Simulation summary

With DFT (r2SCAN), we obtain for migration of interstitial F along the Σ5 (310) symmetric tilt grain boundary about [001] in CsCl-structured RuAl (remark: not checked against measurements) a segregation energy from the same defect in bulk RuAl (negative if bound) of -2.62 eV.